Computed values

Calculations on Ga2SbSeTe3 (space group Cm, monoclinic) with GGA-PBEsol (remark: doubtful: the cell and its end members may not have kept one structure) yield an energy relative to the composition-weighted average of Ga2SbSe4 and Ga2SbTe4 in their I4/m forms of -1.661 meV/atom.